Computed values

C15 Laves phase TaV₂, under biaxial strain of +3% in the (001) plane
functional: DFT (PBE)
DOS within ~0.2 eV of EF: 1.179 states/eV per atom

L12 AuCu₃ (Pm3̄m)
functional: vdW-DF-cx
DOS within ~0.2 eV of EF: 0.284 states/eV per atom

Ti2TaAl5 (P4/mmm)
functional: DFT (PBE)
DOS within ~0.2 eV of EF: 0.500 states/eV per atom

hcp elemental cadmium (P6₃/mmc), 2 GPa
functional: DFT (r2SCAN)
DOS within ~0.2 eV of EF: 0.248 states/eV per atom

LaRhSi₃ (I4mm)
functional: DFT-LDA
DOS within ~0.2 eV of EF: 0.353 states/eV per atom

Pd (Fm-3m)
functional: DFT (r2SCAN)
DOS within ~0.2 eV of EF: 2.043 states/eV per atom
average Fermi velocity: 2.925 10⁵ m/s
Voigt–Reuss–Hill shear modulus: 37.18 GPa
Young's modulus (Voigt–Reuss–Hill average): 104.5 GPa
c11: 210.9 GPa
c12: 172.0 GPa
experiment: shear modulus = 48 GPa (polycrystal, 298 K), Young's modulus = 112 GPa, C11 = 226 GPa (fcc, single crystal, 298 K), C12 = 173 GPa (single crystal, 298 K)

TiSi2 (Fm-3m)
functional: LAK
DOS within ~0.2 eV of EF: 1.104 states/eV per atom
average Fermi velocity: 3.609 10⁵ m/s
total-energy difference E − E_Fddd: 726.3 meV atom⁻¹

niobium hemicarbide (P3̄m1), 12 GPa
functional: WC
DOS within ~0.2 eV of EF: 0.491 states/eV per atom
average Fermi velocity: 3.206 10⁵ m/s

Ti₃WAl₂C₂ (P3m1)
functional: DFT (PBEsol)
DOS within ~0.2 eV of EF: 0.355 states/eV per atom

ZnPt (Pm-3m)
functional: DFT (PBE)
DOS within ~0.2 eV of EF: 0.490 states/eV per atom

NaTl-type LiZn
functional: DFT (PBEsol)
DOS within ~0.2 eV of EF: 0.304 states/eV per atom
average Fermi velocity: 10.16 10⁵ m/s
unscreened plasma energy averaged over polarisation directions: 7.930 eV
orientationally averaged ρλ figure of merit: 8.388 10⁻¹⁶ Ω m²

hcp yttrium (P6₃/mmc)
functional: DFT (r2SCAN)
DOS within ~0.2 eV of EF: 1.867 states/eV per atom
average Fermi velocity: 2.822 10⁵ m/s
unscreened plasma energy averaged over polarisation directions: 3.925 eV
Drude plasma frequency for light polarized in the basal plane: 3.228 eV
c-axis unscreened plasma energy: 5.037 eV
orientationally averaged ρλ figure of merit: 10.76 10⁻¹⁶ Ω m²